DFT results

Sr2SiO4 in Fddd, orthorhombic | rigid-ion Morse (force field) | bulk modulus 70 GPa